First-principles data

ωB97M-V//ωB97X-D3(BJ) predicts that gaseous CrOBr2 (name: dibromooxochromium) (remark: spin-contaminated) has a change in cation energy upon geometry optimization from the neutral structure of -0.09 eV.

ωB97M-V without VV10//ωB97X-D3(BJ) predicts that gaseous Zn(nPr) (name: propylzinc) has a total dipole moment of 0.57 D.

transition-state theory on r2SCAN+rVV10 gives the reaction O-SiPh(OMe)2* + H2O + H2O → O-SiPh(OH)(OMe)* + MeOH + H2O (co-reactant's ligand exchange; following O-H* + SiPh(OMe)3 → O-SiPh(OMe)2* + MeOH; the grafted Si is bonded to one O of the surface) on α-cristobalite SiO2(101) with 4.9 single silanols per nm² (1.63 nm² cell) (remark: this method missed its lab check on barriers; a higher saddle may lie on the way; the products lie above the transition state) a log₁₀ of the first-order rate constant for reaction from the adsorbed state, in s⁻¹, at 100 °C of -5.2, a log₁₀ of the first-order rate constant for reaction from the adsorbed state, in s⁻¹, at 200 °C of -1.7, a log₁₀ of the first-order rate constant for reaction from the adsorbed state, in s⁻¹, at 300 °C of 0.6 and a log₁₀ of the first-order rate constant for reaction from the adsorbed state, in s⁻¹, at 400 °C of 2.2.

r2SCAN+rVV10 gives a slab model of the orthorhombic Pca21 Hf0.5Zr0.5O2 (001) surface (free-standing, 12 cation layers) (polarization along c, alternating Hf and Zr planes, 1 F⁻ adsorbed on the positive surface and as many O replaced by F on the negative surface per 26 Å² cell) (remark: not checked against measurements) a distance between cation planes 7 and 8, counting from the positively polarised side of 2.528 angstrom, a distance between cation planes 8 and 9, counting from the positively polarised side of 2.529 angstrom, a distance between cation planes 9 and 10, counting from the positively polarised side of 2.526 angstrom, a distance between cation planes 10 and 11, counting from the positively polarised side of 2.545 angstrom and a distance between cation planes 11 and 12, counting from the positively polarised side of 2.506 angstrom.

harmonic transition-state theory on r2SCAN+rVV10//rev-vdW-DF2 predicts that the reaction RuCp2* → Ru(cyclo[CCHCHCHCH])(Cp)* + H* on Ru(0001) precovered with 10.1 O per nm² (cell cross-section 1.59 nm^2) (remark: the same calculation in rev-vdW-DF2 missed its lab check on clean surfaces' barriers; includes a transfer of charge that depends on the cell, and is probably overstated; the barrier may be too low, as DFT didn't follow the whole path; may be too fast, as any rise to the separated fragments isn't counted) has a log10 k_f(200 °C) in s⁻¹ of 13.0, a log10 k_f(300 °C) in s⁻¹ of 12.9 and a log10 k_f(400 °C) in s⁻¹ of 12.7.

PBE0-D3(BJ) on r2SCAN+rVV10 geometries predicts that one CH4 molecule in a-SiC:H (42 at.% H, Si40C44H60) (lowest-energy interstitial site of one cell, centre 2.35 Å from the nearest pristine host atom, shortest nonbonded contact H···H 1.90 Å) (remark: not checked against measurements; the glass is a bond-switching model) has a binding energy of the dissolved species in the host (free gas as zero, negative if bound) of -0.16 eV.

CCSD(T)-corrected RPA+rSE//r2SCAN+rVV10 predicts that AlCl3 adsorbed on Si(100)-(2×1), with one NH2 and one H on each dimer, and every NH2 on the same side of the row (coverage 0.85 per nm², intact) (remark: not checked against measurements; counts from the monomer, though the vapour can be largely dimers) has an adsorption energy, negative when adsorption is favourable of -2.09 eV.

binary-encounter-Bethe (BEB) theory on Hartree-Fock orbitals with an ωB97M-V threshold gives gaseous SiH2(C2H4) (name: (ethylene)dihydridosilicon) (remark: not checked against measurements) a total electron impact ionisation cross-section at 70 eV of 9.36 Å², a total electron impact ionisation cross-section at 100 eV of 8.89 Å², a total electron impact ionisation cross-section at 200 eV of 6.79 Å², a total electron impact ionisation cross-section at 500 eV of 3.86 Å² and a total electron impact ionisation cross-section at 1000 eV of 2.31 Å².

B2GP-PLYP-D3(BJ)//ωB97X-D3(BJ) predicts that the gas-phase dissociative electron attachment e⁻ + GaH2(NHMe) → GaH2⁻ + NHMe (remark: not checked against measurements) has a thermochemical onset at 0 K of 2.66 eV.

rev-vdW-DF2 predicts that interstitial C inside the layer in free-standing monolayer 2H-MoTe2 (remark: not checked against measurements) has a binding energy of the free neutral atom to the sheet (positive if bound) of 5.31 eV.

r2SCAN + spin-orbit coupling gives CoGa3 in P4_2/mnm (r2SCAN lattice parameters and atomic positions) a resistivity–mean free path product for transport along a, constant-λ approximation of 36.4 ×10⁻¹⁶ Ω m², a ρλ along the c axis at constant λ of 31.2 ×10⁻¹⁶ Ω m² and a ρ×λ figure of merit (constant mean free path, from the isotropic average of the conductivity tensor) of 34.5 ×10⁻¹⁶ Ω m².

CCSD(T)//PBE0-D3(BJ) predicts that the gas-phase reaction BMe(OMe)2 → BMe(OMe) + OMe (remark: not checked against measurements) has a ΔH_diss(298 K) of the bond of 563.0 kJ/mol.

r2SCAN+rVV10 predicts that the etch step *PtCl + *Cl → PtCl2(g) (the Pt is an adatom, and takes Cl from the terrace) on Pt(111) with 5.6 Cl per nm² on its terrace (1.07 nm² cell) (remark: its electronic state is in doubt; the saddle may be that of another motion) has a Bader charge of the reacting Cl atom at the transition state of -0.32 e.

HSE gives N-site O neighboring the Al vacancy (O_N–V_Al) in wurtzite aluminum nitride in P6_3mc (charge 0, spin 1, about Cs symmetry, nucleus: Al with 4 N at 1.83 to 1.92 Å, 4.54 Å from the atom with the most spin) (remark: the isotropic part lacks core polarization) a smallest-magnitude principal value of the ²⁷Al hyperfine tensor of -3.56 MHz, a ²⁷Al principal hyperfine constant A_ii (middle in magnitude) of -4.92 MHz and a ²⁷Al principal hyperfine constant A_ii (largest in magnitude) of -4.92 MHz.

B2GP-PLYP-D3(BJ)//ωB97X-D3(BJ) predicts that the electron-induced heterolytic cleavage RuO2Br2 → RuOBr2⁺ + O⁻ in the gas phase (remark: not checked against measurements; spin-contaminated) has a thermochemical onset at 0 K of 12.33 eV.

B2GP-PLYP-D3(BJ)//ωB97X-D3(BJ) gives the gas-phase electron-impact dissociative ionization e + SeO2(OH)2 → SeO2(OH)⁺ + OH + 2e (remark: not checked against measurements) a thermochemical onset at 0 K of 12.99 eV.

CCSD(T)//ωB97X-D3(BJ) predicts that the gas-phase electron–SiFClI2 collision process yielding the SiClI2⁺ fragment ion, a neutral F atom and 2 free electrons (remark: not checked against measurements) has a thermochemical onset at 0 K of 13.70 eV.

HSE gives one added water molecule (whole or as two hydroxyls) in amorphous In-Zn oxide (In:Zn = 1:3) (at a site beside a void where it rests at charge 0 as two hydroxyls, with O bonded to Zn at 1.95 Å, Zn at 2.09 Å, Zn at 2.13 Å, and O bonded to Zn at 2.01 Å, In at 2.19 Å, Zn at 2.46 Å, Fermi level at the conduction band minimum, against water vapour) (remark: a learned potential made the glass; not checked against measurements, and a related check on crystals missed; without dispersion; one site in one model; includes a lasting rearrangement of the glass) a ΔE_f (charge 0) of -0.54 eV.

r2SCAN+rVV10//rev-vdW-DF2 predicts that the reaction SiCl3CH2CHCH2(a) → SiCl2CH2CHCH2(a) + Cl(a) on δ-Ni2Si(100), Ni termination, b < a < c axis convention (remark: not checked against measurements) has an energy of reaction with all species adsorbed separately of -1.32 eV.

one-shot HSE06 on r2SCAN+rVV10 orbitals and geometries predicts that a free-standing (100) film of 6 cation layers cut from θ (C2/m) Al2O3 (indexed on a 11.8 × 2.9 × 5.6 Å cell, in-plane lattice relaxed, with areas as cut, bare) (remark: this method missed its lab check; the k-mesh can miss a band edge) has an ionization energy (IE) from the bulk VBM to the mean vacuum level of the two faces of 7.88 eV.

transition-state theory on r2SCAN+rVV10 (no better than guessing on published processes) gives the initial uptake of MoCl5 after the inhibitor acetylacetone (enol) (100 Pa; a layer with a one-molecule gap in each cell wherever it stays) on bare Cu(111) surface relative to amorphous SiO2 with 4.1 OH nm⁻² (at 10 Pa precursor) (remark: this method missed its lab check on sticking probabilities; first steps on ideal surfaces, not a film's selectivity; one patch of a glass that a learned potential made; the slab has a lower form; this approach missed its lab check on selectivity; uptake on Cu(111) may be too high; uptake on SiO2 may be too low) a decadic logarithm of the uptake rate ratio r(Cu(111))/r(SiO2) at 250 °C of 1.0, a decadic logarithm of the uptake rate ratio r(Cu(111))/r(SiO2) at 400 °C of 1.8 and a decadic logarithm of the uptake rate ratio r(Cu(111))/r(SiO2) at 550 °C of 2.2.

ωB97M-V/SMD//B3LYP-D4 predicts that the aqueous Si(OH)3-CH2SiH3 + F⁻ reaction (Si-C cleavage, SiC or SiCO cluster model) (6 added explicit waters, c(etchant) = 1 mol/L, along the associative path) (remark: this method missed its lab check) has an E_elec(RC) rel. to isolated reactants of -70.8 kJ/mol, an electronic energy ΔE of the first TS (formation of the silicon-fluorine bond) with the isolated reactants as zero of -26.6 kJ/mol, an electronic energy of the adduct intermediate relative to the separated reactants of -42.4 kJ/mol, an electronic energy of the second transition state (Si–C bond breaking with hydrogen transfer) with respect to the isolated reactants of 76.4 kJ/mol and an electronic energy of the exit-channel complex relative to the separated-reactant asymptote of -121.9 kJ/mol.

r²SCAN predicts that an O atom (bonded to 1 Ga and 3 Zn; 2.99 Å from the defect) at an O vacancy (charge 0; the missing O was bonded to 1 In, 1 Ga and 2 Zn; nearest metals Ga at 1.7 Å, In at 1.9 Å, Zn at 2.0 Å, Zn at 2.6 Å and Ga at 2.8 Å) in amorphous In-Ga-Zn oxide (In:Ga:Zn = 2:1:3) (remark: not checked against measurements; a learned potential made the glass; it may ionize in a larger cell; with the core hole its sign may differ) has an O 1s XPS binding energy shift (initial-state approximation) referenced to the mean of all O sites in the defect-free film of -0.03 eV and an O 1s binding energy shift in the initial-state approximation, relative to the same atom without the defect of -0.20 eV.

transition-state theory on r2SCAN+rVV10 (no better than guessing on published processes) predicts that the initial uptake of (tert-butyl)phosphine with no inhibitor on bare Si(100) in the p(2×2) buckled-dimer reconstruction relative to OH-terminated amorphous HfO2 (6.7 groups/nm²) (at 10 Pa precursor) (remark: this method missed its lab check on sticking probabilities; first steps on ideal surfaces, not a film's selectivity; one patch of a glass that a learned potential made; the limits are for a further step that takes 1 s or no time; this approach missed its lab check on selectivity; uptake on bare Si may be too low) has a lower limit of the log10 uptake rate ratio (bare Si/HfO2) at 400 °C of 4.8, a lower limit of the log10 uptake rate ratio (bare Si/HfO2) at 500 °C of 2.7, a lower limit of the log10 uptake rate ratio (bare Si/HfO2) at 600 °C of 1.7, a log10 uptake rate ratio (bare Si/HfO2, 400 °C, upper bound) of 14.0, a log10 uptake rate ratio (bare Si/HfO2, 500 °C, upper bound) of 13.3 and a log10 uptake rate ratio (bare Si/HfO2, 600 °C, upper bound) of 12.3.